First-principles data

We ran HSE06 on phosphorus replacing aluminum (P_{Al}) in cubic Al₈SbAs₇ (space group F-43m) (ordered alloy, 16e, local environment 3As+1Sb, average bond 2.49 Å) and found that its r_min(P–As), charge state q = +2 is 2.38 Å, its displacement of P from the lattice site in charge state +2 is 0.02 Å, its r_min(P–As), charge state q = +1 is 2.41 Å, its displacement of P from the lattice site in charge state +1 is 0.03 Å, its r_min(P–As), charge state q = 0 is 2.45 Å and its displacement of P from the lattice site in charge state 0 is 0.09 Å.
When phosphorus in an interstitial position (Pᵢ) in orthorhombic GeAsSe (space group Pnna) is calculated with DD-RSH-CAM (remark: the guest may have taken a host atom's site), the r_min(P–As), charge state q = +1 is 2.34 Å.